Computed values

wurtzite AlN (space group P63mc), Ca on Al's site, charge +1, spin 1, about Cs symmetry, nucleus: Al with 4 N at 1.86 to 1.91 Å, 1.91 Å from the atom with the most spin, mean of 2 alike
functional: HSE
quadrupole coupling eQVzz/h of ²⁷Al: 6.59 MHz
field-gradient asymmetry η: 0.50
net spin on the atom (in its Voronoi cell): -0.004 electrons
net s spin on the atom (in its PAW sphere): -0.003 electrons
net p spin on the atom (in its PAW sphere): -0.006 electrons
net d spin on the atom (in its PAW sphere): 0.003 electrons

corundum (Al2O3), Ca-Ge pair (Ca_Al–Ge_Al), charge -1, spin 1/2, about C3 symmetry, nucleus: Al with 6 O at 1.84 to 1.99 Å, 3.51 Å from the atom with the most spin, mean of 3 alike
functional: DD-PBE0 on HSE06 geometries
remark: this charge is never the stable one
quadrupole coupling eQVzz/h of ²⁷Al: 2.96 MHz
net spin on the atom (in its Voronoi cell): 0.003 electrons